Calculated properties

SrFe2O6 (P-31m) by LDA+U (remark: not the ground state) → mean electron effective mass 1.34 m_e
CdHgC$_4$N$_4$SeS$_3$ (P1, #1) by PBEsol → mean electron effective mass 1.58 m_e
InSnS$_3$ (P$\bar{3}$1m, #162) by BEEF-vdW → mean electron effective mass 0.19 m_e
Sb$_3$GaSe$_2$S$_2$Te$_2$ (Cm, #8) by rVV10 (remark: doubtful) → mean electron effective mass 0.26 m_e
Mg$_2$HgZn$_2$Te$_5$ (R3m, #160) by LDA → mean electron effective mass 0.07 m_e
NaAcSbH (P$\bar{6}$m2, #187) by TASK → mean electron effective mass 0.28 m_e
CaAlGaSe$_4$ (Ama2, #40) by PBEsol → mean electron effective mass 0.42 m_e
Mg$_2$CuInSe$_4$ (I$\bar{4}$2m, #121) by r2SCAN → mean electron effective mass 0.15 m_e
HfPt$_2$S$_3$Se$_3$ (P3m1, #156) by r2SCAN+rVV10 → mean electron effective mass 0.43 m_e
K$_2$SnBr$_4$ (C2/m, #12) by PBEsol → mean electron effective mass 0.59 m_e
SrMgAsBr (P4/nmm) by PBEsol → mean electron effective mass 0.27 m_e
CuAl2AsSe2 (I-4m2) by r2SCAN → mean electron effective mass 0.21 m_e